Computed values

| Formula | Symmetry | Method | Result |
|---|---|---|---|
| tetragonal Ag2BInS4 | I-4 | GW (G₀W₀@r²SCAN) | calculated E_gap 2.18 eV |
| monoclinic Ag5Ba2Zn4 | C2/m | r²SCAN | Ba 5p electron count per atom (filled states) 6.0; barium 5p band centre (filled states only, Fermi level at zero) -14.07 eV; Ag 4d electron count per atom (filled states) 9.9; silver 4d band centre (filled states only, Fermi level at zero) -4.88 eV; Zn 3d electron count per atom (filled states) 10; zinc 3d band centre (filled states only, Fermi level at zero) -7.55 eV |
| MgV4O8 | C2 | r²SCAN+U | elastic shear modulus 60.1 GPa; tensile modulus 157 GPa; ν 0.30; crystal density 4.06 g/cm3; bulk modulus 131 GPa; elastic anisotropy (universal index) 0.48 |
| Sc2Co3Ir | R-3m | r²SCAN + spin-orbit coupling | anisotropy constant K 4.25 MJ/m³; E_MAE 0.77 meV per magnetic atom; anisotropy field 20 T; magnetic hardness parameter κ 4.31; BH_max limit 57 kJ/m³; spin magnetization 0.54 T |